Relaxed structures from a DFT study of As on Ge's site next to In on Ge's site in Ge (Fd-3m); at the measured lattice

They can include metastable forms, forms that only their symmetry keeps from distorting, and reference structures, such as a clean host or a free molecule. Many lattices were held, and may come from another functional. Learned potentials proposed many of the starting structures, and made any amorphous part.

A supercell with the defect (1 As, 214 Ge and 1 In atoms), relaxed in r2SCAN:
216
Lattice="-16.9712 0.0001 0 -0.0001 16.9732 0 0 0 -16.9735" pbc="T T T"
Ge -10.61 0.707 -16.264
Ge -4.962 0.707 -16.264
Ge -7.781 3.536 -16.266
Ge -13.419 3.552 -16.285
Ge -16.264 6.362 -16.264
Ge -10.595 6.377 -16.267
Ge -4.969 6.381 -16.265
Ge -13.435 9.191 -16.266
Ge -7.778 9.194 -16.266
Ge -2.124 9.189 -16.264
Ge -16.264 12.011 -16.264
Ge -10.591 12.004 -16.265
Ge -4.963 12.01 -16.261
Ge -7.783 14.849 -16.264
Ge -2.166 14.807 -16.263
In -16.236 0.735 -16.239
Ge -2.147 3.573 -16.241
Ge -13.399 14.826 -16.241
Ge -12.032 2.119 -14.855
Ge -14.853 4.94 -14.856
Ge -9.194 4.952 -14.851
Ge -3.563 4.981 -14.852
Ge -12.02 7.779 -14.851
Ge -0.706 7.778 -14.851
Ge -3.535 10.607 -14.851
Ge -11.991 13.41 -14.852
Ge -6.366 13.438 -14.851
Ge -9.194 16.267 -14.851
Ge -6.367 2.128 -14.847
Ge -0.786 2.186 -14.793
Ge -6.373 7.789 -14.85
Ge -14.843 10.605 -14.847
Ge -9.183 10.599 -14.85
Ge -0.682 13.443 -14.849
Ge -14.786 16.187 -14.793
Ge -3.53 16.291 -14.849
Ge -13.418 0.686 -13.419
Ge -7.781 0.707 -13.435
Ge -2.143 0.732 -13.402
Ge -10.614 3.531 -13.441
Ge -4.953 3.54 -13.432
Ge -16.285 3.553 -13.419
Ge -13.441 6.358 -13.441
Ge -7.781 6.365 -13.435
Ge -2.125 6.367 -13.432
Ge -16.265 9.192 -13.435
Ge -10.607 9.191 -13.435
Ge -4.952 9.194 -13.434
Ge -13.431 12.02 -13.432
Ge -7.779 12.021 -13.434
Ge -2.123 12.029 -13.443
Ge -16.24 14.83 -13.402
Ge -10.605 14.848 -13.432
Ge -4.943 14.85 -13.443
Ge -14.853 2.119 -12.036
Ge -9.193 2.124 -12.023
Ge -3.561 2.122 -11.996
Ge -12.022 4.95 -12.026
Ge -6.367 4.954 -12.021
Ge -0.704 4.971 -12.005
Ge -14.848 7.779 -12.023
Ge -9.193 7.779 -12.022
Ge -3.536 7.783 -12.021
Ge -12.018 10.606 -12.021
Ge -6.363 10.61 -12.022
Ge -0.705 10.612 -12.026
Ge -14.849 13.412 -11.996
Ge -9.19 13.437 -12.021
Ge -3.532 13.441 -12.023
Ge -12.001 16.27 -12.005
Ge -6.36 16.269 -12.026
Ge -0.703 16.27 -12.029
Ge -16.263 0.709 -10.61
Ge -10.594 0.706 -10.595
Ge -4.966 0.709 -10.592
Ge -13.441 3.531 -10.615
Ge -7.781 3.537 -10.607
Ge -2.125 3.54 -10.606
Ge -16.265 6.378 -10.595
Ge -10.609 6.363 -10.609
Ge -4.951 6.365 -10.607
Ge -13.435 9.191 -10.607
Ge -7.78 9.193 -10.607
Ge -2.124 9.196 -10.609
Ge -16.263 12.007 -10.592
Ge -10.607 12.022 -10.607
Ge -4.95 12.023 -10.609
Ge -13.432 14.848 -10.606
Ge -7.776 14.849 -10.609
Ge -2.118 14.856 -10.611
Ge -12.019 2.124 -9.197
Ge -6.373 2.124 -9.186
Ge -0.706 2.124 -9.197
Ge -14.847 4.953 -9.197
Ge -9.193 4.953 -9.196
Ge -3.536 4.953 -9.193
Ge -12.019 7.779 -9.196
Ge -6.364 7.78 -9.195
Ge -0.708 7.789 -9.187
Ge -14.847 10.6 -9.186
Ge -9.192 10.609 -9.195
Ge -3.536 10.61 -9.196
Ge -12.019 13.437 -9.193
Ge -6.363 13.437 -9.196
Ge -0.707 13.437 -9.196
Ge -14.847 16.267 -9.197
Ge -9.183 16.266 -9.187
Ge -3.536 16.267 -9.196
Ge -13.434 0.707 -7.781
Ge -7.777 0.707 -7.777
Ge -2.123 0.709 -7.783
Ge -16.264 3.538 -7.781
Ge -10.607 3.537 -7.781
Ge -4.952 3.538 -7.779
Ge -13.434 6.365 -7.781
Ge -7.78 6.364 -7.779
Ge -2.124 6.363 -7.776
Ge -16.264 9.196 -7.777
Ge -10.608 9.193 -7.779
Ge -4.951 9.193 -7.779
Ge -13.434 12.021 -7.779
Ge -7.78 12.022 -7.779
Ge -2.122 12.022 -7.782
Ge -10.609 14.849 -7.776
Ge -16.263 14.85 -7.783
Ge -4.951 14.851 -7.782
Ge -14.843 2.129 -6.371
Ge -9.183 2.125 -6.375
Ge -3.535 2.123 -6.368
Ge -12.018 4.954 -6.369
Ge -6.363 4.953 -6.365
Ge -0.704 4.95 -6.363
Ge -14.847 7.789 -6.375
Ge -9.192 7.78 -6.366
Ge -3.536 7.779 -6.365
Ge -12.019 10.61 -6.365
Ge -6.365 10.607 -6.367
Ge -0.71 10.605 -6.37
Ge -14.848 13.438 -6.368
Ge -9.193 13.437 -6.365
Ge -3.54 13.433 -6.373
Ge -12.022 16.269 -6.363
Ge -6.368 16.264 -6.37
Ge -0.706 16.267 -6.374
Ge -16.262 0.709 -4.962
Ge -10.591 0.709 -4.966
Ge -4.962 0.711 -4.962
Ge -13.431 3.54 -4.952
Ge -7.779 3.538 -4.951
Ge -16.263 6.381 -4.966
Ge -10.607 6.365 -4.95
Ge -13.434 9.194 -4.951
Ge -2.123 9.191 -4.951
Ge -16.26 12.01 -4.962
Ge -4.952 12.02 -4.952
Ge -7.781 14.85 -4.951
Ge -2.125 14.848 -4.966
Ge -2.123 3.529 -4.943
Ge -4.95 6.363 -4.949
Ge -7.78 9.192 -4.95
Ge -10.609 12.023 -4.949
Ge -13.443 14.85 -4.943
Ge -11.992 2.123 -3.564
Ge -14.848 4.979 -3.564
Ge -0.723 13.411 -3.564
Ge -3.562 16.25 -3.564
Ge -6.366 2.123 -3.536
Ge -0.682 2.127 -3.533
Ge -9.19 4.953 -3.537
Ge -3.532 4.952 -3.534
Ge -12.019 7.782 -3.537
Ge -6.363 7.779 -3.537
Ge -0.707 7.78 -3.539
Ge -14.848 10.607 -3.536
Ge -9.193 10.609 -3.537
Ge -3.541 10.603 -3.542
Ge -12.02 13.441 -3.534
Ge -6.37 13.432 -3.542
Ge -14.844 16.292 -3.533
Ge -9.192 16.266 -3.539
Ge -2.165 0.71 -2.167
Ge -16.262 14.808 -2.167
Ge -13.399 0.731 -2.145
Ge -7.783 0.708 -2.122
Ge -10.606 3.539 -2.123
Ge -4.943 3.529 -2.122
Ge -16.24 3.573 -2.145
Ge -13.433 6.366 -2.123
Ge -7.777 6.363 -2.122
Ge -2.118 6.363 -2.117
Ge -16.263 9.19 -2.122
Ge -10.609 9.196 -2.122
Ge -4.952 9.191 -2.122
Ge -13.443 12.03 -2.122
Ge -7.781 12.021 -2.122
Ge -2.126 12.007 -2.123
Ge -4.966 14.848 -2.123
Ge -10.609 14.855 -2.117
Ge -14.786 2.186 -0.79
As -0.778 16.195 -0.78
Ge -9.195 2.123 -0.708
Ge -3.53 2.126 -0.684
Ge -6.361 4.948 -0.707
Ge -0.704 4.947 -0.705
Ge -12.003 4.969 -0.705
Ge -14.848 7.778 -0.708
Ge -9.185 7.787 -0.709
Ge -3.537 7.779 -0.709
Ge -12.023 10.611 -0.707
Ge -6.369 10.604 -0.711
Ge -0.707 10.601 -0.708
Ge -14.846 13.443 -0.684
Ge -9.193 13.436 -0.709
Ge -3.563 13.41 -0.722
Ge -12.025 16.269 -0.705
Ge -6.371 16.267 -0.708
